Simulation summary

* CrAs2 (Pnn2), neutral O interstitial, 36-atom cell, As-rich: DFT-HSE06 (remark: doubtful: it includes the strain energy of another functional's geometry) E$_{f}$ -0.32 eV
* Sr4Ca3Au2 (C2/m), neutral N interstitial, 27-atom cell, from the pure elements: DFT-PBEsol E$_{f}$ -1.62 eV
* CuAu$_{2}$Ta (P4/mmm, No. 123), neutral Au-on-Ta antisite defect, 32-atom cell, μ$_{i}$ = μ$_{i}$(pure element): DFT-HSE06 (remark: doubtful: it includes the strain energy of another functional's geometry) E$_{f}$ 0.79 eV
* Mo$_{3}$W$_{4}$ (C2/m, No. 12), neutral W monovacancy (site 2 of 2), molybdenum-rich, 28 atoms/cell: PET-OMat-S (machine-learned potential) E$_{f}$ 3.24 eV
* AgPd$_{4}$Ca$_{2}$Sb$_{3}$ (P$\bar{4}$m2, No. 115), neutral Pd-on-Sb antisite defect (4-fold site), 30-atom cell, μ$_{i}$ = μ$_{i}$(pure element): DFT-PBEsol E$_{f}$ 1.52 eV
* AlGa$_{6}$BAs$_{8}$ (Pm, No. 6), neutral As-on-Al antisite defect, 64-atom cell, μ$_{i}$ = μ$_{i}$(pure element): PET-OMat-S (machine-learned potential) E$_{f}$ 2.22 eV
* CaCu2AlS4 (I-42m), neutral Al vacancy, 32-atom cell, from the pure elements: vdW-DF3-opt2 (remark: doubtful: it includes the strain energy of another functional's geometry) E$_{f}$ 4.78 eV
* cubic Cs2NaAsBr6 (Fm-3m, no. 225), neutral Br vacancy, relative to the pure elements, supercell of 30 atoms: PET-OMat-S (machine-learned potential) E$_{f}$ 2.05 eV
* Pt$_{3}$SrSi$_{2}$ (P6$_{3}$/mmc, No. 194), neutral Si-on-Pt antisite defect (12-fold site), 36-atom cell, μ$_{i}$ = μ$_{i}$(pure element): MS-PBEl (remark: doubtful: it includes the strain energy of another functional's geometry) E$_{f}$ 1.37 eV
* Zn$_{4}$CdTe$_{5}$ (Cm, No. 8), neutral Te interstitial, 30-atom cell, μ$_{i}$ = μ$_{i}$(pure element): DFT-HSE06 (remark: doubtful: it includes the strain energy of another functional's geometry) E$_{f}$ 2.46 eV
* Ca3Mg4La (P4/mmm), neutral La-on-Ca antisite (site 1 of 2), 32-atom cell, from the pure elements: SCAN (remark: doubtful: it includes the strain energy of another functional's geometry) E$_{f}$ -0.16 eV
* Sn$_{2}$Ge$_{2}$S$_{3}$Se$_{5}$ (P3m1, No. 156), neutral Sn-on-Ge antisite defect (next to 6 Se), 36-atom cell, μ$_{i}$ = μ$_{i}$(pure element): SevenNet-l3i5+D3(BJ) (machine-learned potential) E$_{f}$ -0.46 eV
* AlSc$_{4}$YN$_{6}$ (Pm, No. 6), neutral N monovacancy (next to 6 Sc), 24-atom cell, μ$_{i}$ = μ$_{i}$(pure element): r²SCAN+D3(BJ) E$_{f}$ 4.46 eV
* AlCu$_{2}$Hf (P6$_{3}$/mmc, No. 194), neutral Cu monovacancy, 32-atom cell, μ$_{i}$ = μ$_{i}$(pure element): r²SCAN+D3(BJ)-ATM E$_{f}$ 1.45 eV
* Ir$_{6}$TaZr (P4/mmm, No. 123), neutral Zr-on-Ir antisite defect (site 1 of 2), 32-atom cell, μ$_{i}$ = μ$_{i}$(pure element): DFT-PBEsol E$_{f}$ 1.09 eV
* VHfO$_{4}$ (P2/c, No. 13), neutral O monovacancy (4-fold site), 24-atom cell, μ$_{i}$ = μ$_{i}$(pure element): DFT-HSE06 (remark: doubtful: it includes the strain energy of another functional's geometry) E$_{f}$ 4.93 eV
* Pd$_{2}$La$_{2}$Mg (P4/mbm, No. 127), neutral He interstitial, 30-atom cell, μ$_{i}$ = μ$_{i}$(pure element): SG4 (remark: doubtful: it includes the strain energy of another functional's geometry) E$_{f}$ 1.29 eV
* Mo$_{2}$WNb (Fm$\bar{3}$m, No. 225), neutral Nb monovacancy, 32-atom cell, μ$_{i}$ = μ$_{i}$(pure element): DFT-PBEsol E$_{f}$ 4.38 eV
* Al$_{2}$GaN$_{2}$P (P3m1, No. 156), neutral P interstitial, 24-atom cell, μ$_{i}$ = μ$_{i}$(pure element): DFT-HSE06 (remark: doubtful: it includes the strain energy of another functional's geometry) E$_{f}$ 4.17 eV
* MoTi (Pmmn, No. 59), neutral Mo monovacancy (8-fold site), titanium-rich, 32 atoms/cell: DFT-HSE06 (remark: doubtful: it includes the strain energy of another functional's geometry) E$_{f}$ 2.64 eV
* ZrPdF$_{6}$ (R$\bar{3}$, No. 148), neutral Pd interstitial, 32-atom cell, μ$_{i}$ = μ$_{i}$(pure element): DFT-PBEsol E$_{f}$ 1.48 eV
* AlIn$_{4}$N$_{2}$As$_{3}$ (P1, No. 1), neutral N interstitial, 30-atom cell, μ$_{i}$ = μ$_{i}$(pure element): DFT-PBEsol E$_{f}$ 1.68 eV
* Al$_{4}$Pt$_{2}$Mn (R$\bar{3}$m, No. 166), neutral Mn-on-Al antisite defect (11-fold site), 28-atom cell, μ$_{i}$ = μ$_{i}$(pure element): DFT-PBEsol E$_{f}$ 1.47 eV
* Ba2ZrTiO6 (P4mm), neutral Ba vacancy, 30-atom cell, from the pure elements: MACE-MPA-0 (machine-learned potential) E$_{f}$ 8.09 eV
* Hg$_{6}$SeTe$_{5}$ (P2, No. 3), neutral Se-on-Te antisite defect (site 2 of 3), 24-atom cell, μ$_{i}$ = μ$_{i}$(pure element): LAK (remark: doubtful: it includes the strain energy of another functional's geometry) E$_{f}$ -0.29 eV
* BiSnRb (P6$_{3}$mc, No. 186), neutral Rb monovacancy, 24-atom cell, μ$_{i}$ = μ$_{i}$(pure element): AM05 (remark: doubtful: it includes the strain energy of another functional's geometry) E$_{f}$ 1.39 eV
* Al$_{3}$Ga$_{4}$As$_{6}$Sb (Cm, No. 8), neutral As-on-Al antisite defect (site 1 of 3), 56-atom cell, μ$_{i}$ = μ$_{i}$(pure element): DFT-PBEsol E$_{f}$ 1.90 eV
* AlAsSe$_{3}$ (C2/m, No. 12), neutral Al monovacancy, 30-atom cell, μ$_{i}$ = μ$_{i}$(pure element): r²SCAN+D3(BJ) E$_{f}$ 3.61 eV
* CoMnCrSi (F$\bar{4}$3m, No. 216), neutral Cr monovacancy, 32-atom cell, μ$_{i}$ = μ$_{i}$(pure element): DFT-r2SCAN (remark: doubtful: the cell may not be fully relaxed) E$_{f}$ -3.23 eV
* NiRu$_{2}$Mo$_{3}$ (P$\bar{6}$m2, No. 187), neutral Ru monovacancy, 54-atom cell, μ$_{i}$ = μ$_{i}$(pure element): SevenNet-0 (machine-learned potential) E$_{f}$ 2.29 eV
* Al$_{5}$Ni (I4/mcm, No. 140), neutral Ni monovacancy, nickel-rich, 48 atoms/cell: DFT-r2SCAN E$_{f}$ 2.87 eV
* Cu$_{4}$SrAs$_{2}$ (P4$_{2}$/mnm, No. 136), neutral As interstitial, 28-atom cell, μ$_{i}$ = μ$_{i}$(pure element): MS1 (remark: doubtful: it includes the strain energy of another functional's geometry) E$_{f}$ 2.03 eV